PtBi₂ in Fm-3m by DFT-r2SCAN → magnetic moment 0.00 μB per atom
Sc2HfSe4 in Cmmm, wavelength: 633, thickness: 200 by DFT-PBEsol → yellowness b* -4, chroma C* 6, share of sunlight that a flat surface absorbs 60 %, transmittance of daylight through a film 200 nm thick 0.0 %, width of the hyperbolic range of photon energy 0.00 eV, contrast of the reflectance between polarisations at 633 nm 4 points